{"formula": "MnCl2", "sg": "C2/m", "case": "+1.2% equibiaxial strain in (001)", "xc": "rev-vdW-DF2", "largest spin moment on one atom [μB]": 4.410, "energy relative to the unstrained cell [meV/atom]": 1.165, "mean in-plane stress, positive in tension [GPa]": 0.869}
{"formula": "ordered W0.6Mo0.4N", "sg": "Cm", "case": "+0.5% equibiaxial strain in (100)", "xc": "r²SCAN", "volume [Å³ per atom]": 10.2}
{"formula": "Ga2NP", "sg": "P-4m2", "xc": "PET-OMAD-S (machine-learned potential)", "shear modulus (Hill average) [GPa]": 63.62, "Young's modulus (Hill average) [GPa]": 161.0, "elastic constant C11 [GPa]": 220.8, "elastic constant C12 [GPa]": 37.20, "elastic constant C13 [GPa]": 87.35, "elastic constant C33 [GPa]": 163.0}
{"formula": "ordered Hf0.25Ti0.75O2", "sg": "Cmmm", "case": "uniaxial [010] strain of +1.5%, laterally clamped", "xc": "PBEsol", "mean distance to the nearest neighbour [Å]": 1.963, "shortest distance from Ti to its first shell of neighbours [Å]": 1.934, "longest distance from Ti to its first shell of neighbours [Å]": 2.050}
{"formula": "Se", "sg": "P3121", "observed": "band gap 1.85 eV (300 K)", "xc": "revPBE+D3(BJ)", "computed band gap [eV]": 0.26}
{"formula": "In2Ge2O7", "sg": "Fd-3m", "case": "at 4 GPa", "observed": "In2Ge2O7 (C2/m) at ambient pressure: band gap 4.43 eV", "xc": "r2SCAN+D3(BJ)", "computed band gap [eV]": 2.27}
{"formula": "Cd4SSeTe2", "sg": "Pm", "case": "at 1 GPa", "xc": "r2SCAN+D3(BJ)", "computed smallest direct gap [eV]": 0.547}
{"formula": "Pt3Cu3Al2", "sg": "R-3m", "xc": "PET-OMat-S (machine-learned potential)", "lowest optical phonon at the zone centre (negative if imaginary) [cm⁻¹]": 32.93}
{"formula": "cubic double perovskite Ba2CaOsO6", "case": "under 12 GPa", "xc": "PBE", "density of states within about 0.2 eV of the Fermi level [states/eV per atom]": 0.478, "spin polarisation near the Fermi level [%]": 72.40, "largest spin moment on one atom [μB]": 1.178}
{"formula": "Tl3VSe4", "sg": "I-43m", "xc": "PET-MAD-S 1.6 (machine-learned potential)", "volume [Å³ per atom]": 30.1}
{"formula": "ordered Ga0.8Al0.2P0.2Sb0.8", "sg": "Cm", "xc": "PW91", "remark": "doubtful: it includes the strain energy of another functional's geometry", "formation energy [eV per atom]": -0.21}
{"formula": "ordered Ge0.75Si0.25O2", "sg": "P2/m", "case": "(100)-plane biaxial strain: +2%, cell clamped out of plane", "xc": "revTPSS", "mean electron effective mass [electron masses]": 0.22}